Simulation summary

Within a mean-field microkinetic model on r2SCAN+rVV10//rev-vdW-DF2 (worse than guessing on published processes), thermal ALD of Al3Ta on Al-terminated Al3Ta(110) from Ta((CH3)3CN)(N(CH3)2)3, then Al(N(CH3)2)3, then H2 (doses: 10 Pa for 2 s then 100 Pa for 10 s then 100 Pa for 10 s, with 5 s purges) (remark: this model missed its lab check; growth from the precursor alone may be false; the model has no sink for the precursor's carbon, so any that stays limits growth; saturation is unsure, as dense layers rebuild the surface; no growth of Al3Ta, with solid TaC favoured; that may be false, as this functional puts deposition too far uphill) is found to have a net Al gain per ALD cycle at a substrate temperature of 100 °C of 0.00 atoms/nm² and a net Ta gain per ALD cycle at a substrate temperature of 100 °C of 0.00 atoms/nm².
Within a mean-field microkinetic model on r2SCAN+rVV10//rev-vdW-DF2 (worse than guessing on published processes), thermal ALD of CoAl on Al/Co-terminated CoAl(110) from Co(EtCp)2, then Al(CH3)2Cl, then H2 (doses: 10 Pa for 2 s then 100 Pa for 10 s then 100 Pa for 10 s, with 5 s purges) (remark: this model missed its lab check; the model has no sink for the precursor's carbon, so any that stays limits growth; the slab's lower magnetic state isn't used; no growth of CoAl; that may be false, as this functional puts deposition too far uphill) is found to have a net Al gain per ALD cycle at a substrate temperature of 200 °C of 0.00 atoms/nm² and a net Co gain per ALD cycle at a substrate temperature of 200 °C of 0.00 atoms/nm².
thermal ALD of Al3Sc on Al/Sc-terminated Al3Sc(111) from ScCp3, then Al(CH3)3 (doses: 10 Pa for 2 s then 100 Pa for 10 s, with 5 s purges) was studied in a mean-field microkinetic model on rev-vdW-DF2 (worse than guessing on published processes) (remark: this model missed its lab check; the precursor already loosens a ligand as it lands; the model has no sink for the precursor's carbon, so any that stays limits growth; no growth of Al3Sc, with solid C favoured; that may be false, as this functional puts deposition too far uphill; the co-reactant alone keeps depositing its own metal; not yet steady), where its net Al gain per ALD cycle at a substrate temperature of 400 °C equals 0.21 atoms/nm² and its net Sc gain per ALD cycle at a substrate temperature of 400 °C equals 0.00 atoms/nm².
Within a mean-field microkinetic model on optB88-vdW//rev-vdW-DF2 (worse than guessing on published processes), thermal ALD of RuAl on Al-terminated RuAl(100) from Ru(acac)2(CO)2, then Al(CH3)3 (doses: 10 Pa for 2 s then 100 Pa for 10 s, with 5 s purges, acac: acetylacetonate) (remark: this model missed its lab check; the model has no sink for the precursor's carbon, so any that stays limits growth; saturation is unsure, as dense layers rebuild the surface; no growth of RuAl, with solid Al2O3 favoured; that may be false, as this functional puts deposition too far uphill; not yet steady) is found to have a net Al gain per ALD cycle at a substrate temperature of 300 °C of 0.025 atoms/nm² and a net Ru gain per ALD cycle at a substrate temperature of 300 °C of 0.00 atoms/nm².
Within a mean-field microkinetic model on rev-vdW-DF2 (worse than guessing on published processes), thermal ALD, film: Al3Ti, starting surface: Al3Ti(110), Al-terminated, pulse sequence: Ti(CH3)Cl3, Al(CH3)2Cl, H2 (doses: 10 Pa for 2 s then 100 Pa for 10 s then 100 Pa for 10 s, with 5 s purges) (remark: this model missed its lab check; the model has no sink for the precursor's carbon, so any that stays limits growth; saturation is unsure, as dense layers rebuild the surface; no growth of Al3Ti, with solid TiC favoured; that may be false, as this functional puts deposition too far uphill) is found to have a net Al gain per ALD cycle at a substrate temperature of 100 °C of 0.00 atoms/nm², a net Ti gain per ALD cycle at a substrate temperature of 100 °C of 0.00 atoms/nm², a net Al gain per ALD cycle at a substrate temperature of 200 °C of -0.033 atoms/nm² and a net Ti gain per ALD cycle at a substrate temperature of 200 °C of -0.011 atoms/nm².
thermal ALD of IrAl on Al/Ir-terminated IrAl(110) from Ir(C2H4)2Cp, then Al(CH3)2Cl, then H2 (doses: 10 Pa for 2 s then 100 Pa for 10 s then 100 Pa for 10 s, with 5 s purges) was studied in a mean-field microkinetic model on RPBE//rev-vdW-DF2 (worse than guessing on published processes) (remark: this model missed its lab check; the model has no sink for the precursor's carbon, so any that stays limits growth; no growth of IrAl; that may be false, as this functional puts deposition too far uphill; not yet steady), where its net Al gain per ALD cycle at a substrate temperature of 200 °C equals 0.070 atoms/nm² and its net Ir gain per ALD cycle at a substrate temperature of 200 °C equals 0.00 atoms/nm².
Within a mean-field microkinetic model on rev-vdW-DF2 (worse than guessing on published processes), thermal ALD of TiAl on Al-terminated γ-TiAl(110) from TiI4, then AlH3(N(CH3)3) (doses: 10 Pa for 2 s then 100 Pa for 10 s, with 5 s purges) (remark: this model missed its lab check; some by-products' volatility is assumed; no growth of TiAl, with solid TiH2 favoured; that may be false, as this functional puts deposition too far uphill; not yet steady) is found to have a net Al gain per ALD cycle at a substrate temperature of 100 °C of 0.0052 atoms/nm² and a net Ti gain per ALD cycle at a substrate temperature of 100 °C of 0.00 atoms/nm².
Within a mean-field microkinetic model on r2SCAN+rVV10//rev-vdW-DF2 (worse than guessing on published processes), thermal ALD of CuAl2 on Al-terminated θ-CuAl2(001) from [Cu(iPr-amd)]2, then Al(CH3)2Cl, then H2 (doses: 10 Pa for 2 s then 100 Pa for 10 s then 100 Pa for 10 s, with 5 s purges, iPr-amd: N,N'-diisopropylacetamidinate) (remark: this model missed its lab check; the precursor already loosens a ligand as it lands; the model has no sink for the precursor's carbon, so any that stays limits growth; saturation is unsure, as dense layers rebuild the surface; the cycles deposit an excess of the co-reactant's metal, off the film's composition, with solid AlN favoured; the co-reactant alone keeps depositing its own metal) is found to have a net Al gain per ALD cycle at a substrate temperature of 400 °C of 52 atoms/nm² and a net Cu gain per ALD cycle at a substrate temperature of 400 °C of 0.60 atoms/nm².
thermal ALD of RhAl on Al/Rh-terminated RhAl(110) from [RhCl(PF3)2]2, then Al(C2H5)3 (doses: 10 Pa for 2 s then 100 Pa for 10 s, with 5 s purges) was studied in a mean-field microkinetic model on RPBE//rev-vdW-DF2 (worse than guessing on published processes) (remark: this model missed its lab check; growth from the precursor alone may be false; no growth of RhAl, with solid C favoured; that may be false, as this functional puts deposition too far uphill), where its net Al gain per ALD cycle at a substrate temperature of 300 °C equals 0.00 atoms/nm², its net Rh gain per ALD cycle at a substrate temperature of 300 °C equals 0.062 atoms/nm², its net Al gain per ALD cycle at a substrate temperature of 400 °C equals 0.00 atoms/nm² and its net Rh gain per ALD cycle at a substrate temperature of 400 °C equals 0.056 atoms/nm².